compound  case  method  remark  result
SiO₂ (amorphous, surface OH: 4.1 nm⁻²)  band of the O-H stretch of hydrogen-bonded OH bonded to Mo and Si (one mode per cell) at the reacting site before the step O-H* + O-MoCl4* → (O)2MoCl3* + HCl (earlier: MoCl5 binds at O-H and loses Cl as HCl), 1.5 nm² supercell  rev-vdW-DF2  such values missed their lab check in r2SCAN+rVV10; one small patch, and a learned potential made the glass  wave number (harmonic) 3108 cm-1
B-doped layered hexagonal GaN (8.33% of cation sites, layers held flat)  epitaxially strained to the (0001) plane of the wurtzite phase at 0% biaxial strain, single Ga₄₄B₄N₄₈ SQS  LDA  not checked against measurements  ΔE relative to the wurtzite film 497.5 meV per formula unit
COOH* → CO* + OH* on Si-terminated PtSi(011) (b < a < c)  -  RPBE//rev-vdW-DF2  not checked against measurements  reaction energy E_rxn, non-interacting separate adsorbates -0.76 eV
IrCl(NH₂) + Cl⁻ channel of DEA to gaseous IrCl₂(NH₂)  -  r2SCAN-D4//ωB97X-D3(BJ)  not checked against measurements; includes a large, rough spin-orbit shift; a ground state's spin is unsure  thermodynamic threshold energy at 0 K -0.29 eV